DFT results

crystal; symmetry; case; method; remark; result
MgO; -; P_O, charge +2, spin 1/2, about C2 symmetry, nucleus: O with 6 Mg at 2.09 to 2.18 Å, 2.84 Å from the atom with the most spin, mean of 2 alike; PBEsol on HSE06 geometries; this charge is never the stable one; "isotropic hyperfine interaction with the oxygen-17 nucleus -7.71 MHz; A_dip(¹⁷O) (A∥ = A_iso + 2A_dip) -6.75 MHz; ¹⁷O NQCC -0.89 MHz; Voronoi spin population of the atom 0.042 electrons"
α-quartz SiO2; P3221; F on O's site next to Mg on Si's site, charge 0, spin 1/2, about C1 symmetry, nucleus: O with 2 Si at 1.60 to 1.63 Å, 2.54 Å from the atom with the most spin; DD-PBE0 on HSE06 geometries; HSE06, which gave the structure, may spread the hole too far; "isotropic hyperfine interaction with the oxygen-17 nucleus -3.40 MHz; A_dip(¹⁷O) (A∥ = A_iso + 2A_dip) -6.96 MHz; ¹⁷O NQCC -5.31 MHz; Voronoi spin population of the atom 0.033 electrons"
baddeleyite-type HfO2; -; Cu_Hf, charge -2, spin 1/2, about C1 symmetry, nucleus: O with 1 Cu at 1.91 Å and 2 Hf at 1.99 to 2.09 Å, 1.91 Å from the atom with the most spin; HSE06 hybrid DFT; -; "isotropic hyperfine interaction with the oxygen-17 nucleus -43.2 MHz; A_dip(¹⁷O) (A∥ = A_iso + 2A_dip) -10.3 MHz; ¹⁷O NQCC -2.42 MHz; asymmetry parameter of the electric-field-gradient (EFG) tensor 0.52; Voronoi spin population of the atom 0.057 electrons; net s-electron spin within the atom's projector augmented-wave sphere 0.005 electrons"
GaAs; -; O_As, charge 0, spin 1/2, about C3v symmetry, nucleus: O with 3 Ga at 2.01 Å, part of the defect, 3.03 Å from the atom with the most spin; HSE06 hybrid DFT; this charge is never the stable one; "isotropic hyperfine interaction with the oxygen-17 nucleus -141 MHz; A_dip(¹⁷O) (A∥ = A_iso + 2A_dip) -5.96 MHz; ¹⁷O NQCC 7.10 MHz; asymmetry parameter of the electric-field-gradient (EFG) tensor 0.00; Voronoi spin population of the atom 0.086 electrons; net s-electron spin within the atom's projector augmented-wave sphere 0.015 electrons"
ZnO; -; Pt_Zn, charge +1, spin 1/2, about Cs symmetry, nucleus: O with 4 Zn at 1.98 to 1.99 Å, 3.4 Å from the atom with the most spin; DD-PBE0 on HSE06 geometries; -; "isotropic hyperfine interaction with the oxygen-17 nucleus -11.7 MHz; A_dip(¹⁷O) (A∥ = A_iso + 2A_dip) -2.40 MHz; ¹⁷O NQCC 0.49 MHz; Voronoi spin population of the atom 0.018 electrons"
zircon-type HfSiO4; -; Al_Si, charge +1, spin 1, about C2 symmetry, nucleus: O with 1 Si at 1.63 Å and 2 Hf at 2.13 to 2.27 Å, 2.77 Å from the atom with the most spin, mean of 2 alike; DD-PBE0 on HSE06 geometries; a lower, rearranged state exists; "isotropic hyperfine interaction with the oxygen-17 nucleus -1.94 MHz; A_dip(¹⁷O) (A∥ = A_iso + 2A_dip) -2.29 MHz; ¹⁷O NQCC -2.60 MHz; Voronoi spin population of the atom 0.023 electrons"
baddeleyite (ZrO2); -; C_i, charge -1, spin 1/2, about C1 symmetry, nucleus: O with 4 Zr at 2.16 to 2.31 Å, 2.69 Å from the atom with the most spin; DD-PBE0 on HSE06 geometries; this charge is never the stable one; "isotropic hyperfine interaction with the oxygen-17 nucleus -19.1 MHz; A_dip(¹⁷O) (A∥ = A_iso + 2A_dip) -5.80 MHz; ¹⁷O NQCC 0.87 MHz; Voronoi spin population of the atom 0.042 electrons"
sapphire (Al2O3); -; O_i-O_i, charge +2, spin 1, about C1 symmetry, nucleus: O with 4 Al at 1.84 to 2.03 Å, 5.64 Å from the atom with the most spin; DD-PBE0 on HSE06 geometries; -; "isotropic hyperfine interaction with the oxygen-17 nucleus -9.89 MHz; A_dip(¹⁷O) (A∥ = A_iso + 2A_dip) -5.46 MHz; ¹⁷O NQCC 2.42 MHz; Voronoi spin population of the atom 0.058 electrons"